hydroxylated monoclinic HfO2(-111), with 2.3 terminal OH and 2.3 bridging OH per nm², reaction O-InMe2* + H2O → O-InMe(OH)* + CH4 (co-reactant's ligand exchange; following O-H* + InMe3 → O-InMe2* + CH4; the grafted In is bonded to one O and one OH of the surface), 1.31 nm² cell by r2SCAN+rVV10 → final-state In–O bond length (new bond) 2.13 Å